Computed values

Within PBEsol+SOC, Sc6Te2S (C2/m) is found to have a ħω_ph at 50% of cumulative ρ(77 K) of 14 meV.

Within r2SCAN+rVV10, InGeSe3 (P-31m) is found to have a Δa/a_0 in percent at a ΔV/V_0 of 1% of 0.13 and a percent c-axis strain at 1% volumetric strain of 0.74.